Simulation summary

compound	space group	functional	longitudinal sound speed of a polycrystal [km/s]	shear sound speed of a polycrystal [km/s]	Debye temperature from the elastic constants [K]
VFe3	No. 123	r2SCAN, from the elastic constants	6.01	3.45	495